DFT results

optB88-vdW//r²SCAN+rVV10 run on non-crystalline HfO2 with 6.7 surface OH groups per square nanometer, reaction O-H* + SiH3Cl → O-SiH3* + HCl, 1.19 nm² periodic slab model (remark: r2SCAN+rVV10 missed its lab check on barriers; a lower path may exist; one patch of a glass that a learned potential made; other bonds change too) finished: activation barrier relative to the adsorbed state = 0.84 eV, ΔETS (vs. separated reactants) = 0.27 eV
transition-state theory on r²SCAN+rVV10 run on amorphous SiO2 with 4.1 OH per nm², SiH2I2 adsorbed on a full inhibitor layer of (dimethylamino)trimethylsilane (bound by SiMe3(NMe2) + H* → SiC3H9* + C2H7N; 2.8 per nm²), 1.45 nm² cell, gas at 10 Pa (remark: not checked against measurements; one patch of a glass that a learned potential made; the slab has a lower form; with estimated vibrations) finished: log10 of the fractional coverage of physisorbed or chemisorbed intact molecules in equilibrium with the gas at 400 °C, not counting reactions = -10.7
r²SCAN+rVV10 run on bare TiN(100), reaction MoCl5 → MoCl5* (between the inhibitors) at a full inhibitor layer of 1,2-ethanedithiol (bound by ethanedithiol → C2H5S2* + ½ H2; 3.4 per nm²), 1.78 nm² cell (remark: not checked against measurements; other bonds change too; the inhibitors move aside, over an unknown barrier; the reference layer relaxed to a lower form) finished: adsorbed-product state energy with respect to the isolated reactants = -3.02 eV
transition-state theory on optB88-vdW//r²SCAN+rVV10 run on Mo(110) (clean surface), reaction C2H5S* → C2H5* + S* at a full inhibitor layer of diethyl disulfide (bound by Et2S2 → 2 C2H5S*; 2.6 per nm²), 1.54 nm² periodic slab model (remark: r2SCAN+rVV10 missed its lab check on layers' densities and losses; with estimated vibrations) finished: Arrhenius activation energy Ea,f of the forward step, T = 250 °C = 0.44 eV, common logarithm of the forward-reaction rate coefficient in s⁻¹ at 250 °C = 9.0, log10 of forward reaction events per site per second at 250 °C, disregarding the reverse reaction = 9.0
rev-vdW-DF2//r²SCAN+rVV10 run on amorphous WO3 with 4.1 OH per nm² (a model of tungsten's native oxide), carrying the product of O-H* + Ru(cymene)(chd) → O-Ru(chd)(cymene·H)*, H2 adsorbed, 1.46 nm² periodic slab model (remark: not checked against measurements; one patch of a glass that a learned potential made) finished: energy of molecular adsorption, with negative values meaning bound = -0.07 eV
transition-state theory on HSE06-D3(BJ)//r²SCAN+rVV10 run on silicon (100)-(2×1) surface in which every dimer carries one NH2 group and one hydrogen atom (NH2 always on the same side of the row), reaction N-H* + Hf(MeCp)2Me(OMe) → N-Hf(MeCp)2(OMe)* + CH4 (Hf(MeCp)2Me(OMe) = methoxo(methyl)bis(methylcyclopentadienyl)hafnium), 1.18 nm² supercell, gas pressure 10 Pa (remark: r2SCAN+rVV10 missed its lab check on sticking probabilities; crowded by its periodic images) finished: Arrhenius activation energy for reaction from the adsorbed state (250 °C) = 1.02 eV, log k (base 10, k in s⁻¹) for the surface reaction from the adsorbed state at 250 °C = 1.7
transition-state theory on r²SCAN+rVV10 run on W(110) (clean surface), reaction MoCl5 → MoCl4* + Cl* at a full inhibitor layer of pinacolborane (bound by HBpin → BC6H12O2* + ½ H2; 2.7 per nm²), 1.48 nm² supercell, gas pressure 10 Pa (remark: not checked against measurements; each molecule is taken to wait as the bound ion; from a constrained structure, not a true saddle; the adsorbed precursor is ionized, so this holds only at about one per cell; the inhibitors move aside, over an unknown barrier; the rate leaves out the wait in a deeper state, so may be far too fast; the top may be a constrained point on the way into the layer; with estimated vibrations) finished: Arrhenius activation energy for reaction from the adsorbed state (400 °C) = 1.13 eV, log10 of the pre-exponential factor for the reaction from the adsorbed state in s⁻¹ at 400 °C = 12.2, log k (base 10, k in s⁻¹) for the surface reaction from the adsorbed state at 400 °C = 3.7
r²SCAN+rVV10 run on Ru(0001) (clean surface), reaction HfCp(NMe2)3 → C11H22HfN3* + H* (by C-H scission; HfCp(NMe2)3 = (cyclopentadienyl)tris(dimethylamido)hafnium) at a full inhibitor layer of butyltrihydroxysilane (bound by Si(nBu)(OH)3 → SiC4H11O3* + ½ H2; 5.1 per nm²), 1.57 nm² periodic slab model (remark: not checked against measurements; from a constrained structure, not a true saddle) finished: ΔETS (vs. separated reactants) = 5.57 eV, activation barrier relative to the adsorbed state = 6.28 eV, ETS(inhibited) − ETS(uninhibited), each at its best site = 8.63 eV
transition-state theory on optB88-vdW//r²SCAN+rVV10 run on Pt(111) (clean surface), reaction C6H15O3Si* + H2 → Si(nPr)(OMe)3 + H* at a full inhibitor layer of trimethoxy(propyl)silane (bound by Si(nPr)(OMe)3 → SiC6H15O3* + ½ H2; 1.8 per nm²), 1.67 nm² supercell, gas pressure 10 Pa (remark: r2SCAN+rVV10 missed its lab check on layers' densities and losses; the saddle may be that of another motion) finished: Arrhenius activation energy for reaction from the adsorbed state (250 °C) = 0.31 eV, log k (base 10, k in s⁻¹) for the surface reaction from the adsorbed state at 250 °C = 8.7, log10(k_rev/s⁻¹) at 250 °C = 2.9, log10 of the reaction probability at 250 °C = -4.8
rev-vdW-DF2//r²SCAN+rVV10 run on a-MoO3 surface (4.1 OH nm⁻²) representing the native oxide of molybdenum, reaction Ru(EtCp)2 → C14H17Ru* + H* (by C-H scission; Ru(EtCp)2 = bis(ethylcyclopentadienyl)ruthenium) at a full inhibitor layer of 3-hexyne (bound by hexyne + H* → C6H11*; 2.7 per nm²), 1.46 nm² periodic slab model (remark: not checked against measurements; one patch of a glass that a learned potential made) finished: adsorbed-product state energy with respect to the isolated reactants = 0.12 eV
optB88-vdW//r²SCAN+rVV10 run on bare Co(0001), reaction Mo(PhEt)2 → Mo(PhEt)* + PhEt* (Mo(PhEt)2 = bis(ethylbenzene)molybdenum), 1.47 nm² cell (remark: r2SCAN+rVV10 missed its lab check on barriers; a structure isn't fully relaxed; from a constrained structure, not a true saddle) finished: ΔETS (vs. separated reactants) = -1.61 eV
rev-vdW-DF2//r²SCAN+rVV10 run on disordered RuO2 layer on Ru(0001), with 3.8 OH per nm² (a model of ruthenium's native oxide), reaction Ta(NMe2)5 → C10H29N5Ta* + H* (by C-H scission; Ta(NMe2)5 = pentakis(dimethylamido)tantalum), 1.57 nm² cell (remark: r2SCAN+rVV10 missed its lab check on barriers; its electronic state is in doubt; one patch of a glass that a learned potential made; other bonds change too) finished: activation barrier relative to the adsorbed state = 1.08 eV, ΔETS (vs. separated reactants) = -0.94 eV